According to TASK on r2SCAN geometries, C-substituted AlAs (F-43m, 1.56% C occupancy on the Al site, 3.4×10²⁰ cm⁻³) (without spin-orbit coupling, periodic arrangement of neutral dopant atoms, undoped bulk r2SCAN cell dimensions) (remark: not checked against measurements) has a magnetic moment per dopant of 0.93 μB, a magnetic moment on C of 0.15 μB and a magnetic moment on C's neighbors of 0.18 μB.
At the DFT (r2SCAN) level, heavily Mn-doped 4H-SiC (P6_3mc) with 6.25% substitution on the C sublattice (3.0×10²¹ cm⁻³) (neutral charge state, periodic dopant images, hexagonal site coordinated by 4 Si, cell held at the pristine r2SCAN lattice, point symmetry m (Cs), SOC neglected) (remark: not checked against measurements; another form is close in energy, and other methods may prefer it) shows a magnetic moment per dopant of 1 μB, a magnetic moment on Mn of 1.23 μB and a magnetic moment on Mn's neighbors of -0.10 μB.
At the LAK on r2SCAN geometries level, Pb-substituted InAs (F-43m, 1.56% Pb occupancy on the In site, 2.8×10²⁰ cm⁻³) (periodic impurity array (q = 0), undoped r2SCAN+rVV10 latt. params., w/o SOC) (remark: not checked against measurements; dopant states pin the Fermi level, so the carrier count is an estimate) shows a magnetic moment per dopant of 0.91 μB, a magnetic moment on Pb of 0.11 μB and a magnetic moment on Pb's neighbors of 0.34 μB.